Q: What does HSE06 hybrid DFT give for the (001) facet of barium palladium boride (BaPd$_{4}$B) [Pnma] (slab thickness = 17.9 Å)?
A: The calculated band gap is 0.00 eV.

Q: What does r2SCAN+D3(BJ)-ATM give for Rb$_{2}$CdF$_{2}$Cl$_{2}$ [I4/mmm]?
A: The calculated band gap is 4.49 eV.

Task: estimate the optB86b-vdW result for the (111) surface of Ca2Rh [Fm-3m] (11.8 Å film).
Answer: calculated band gap 0.00 eV

Q: What does r2SCAN meta-GGA give for the (10$\bar{1}$0) facet of LuAuIn intermetallic [P$\bar{6}$2m] (slab thickness = 20.0 Å)?
A: The calculated band gap is 0.00 eV.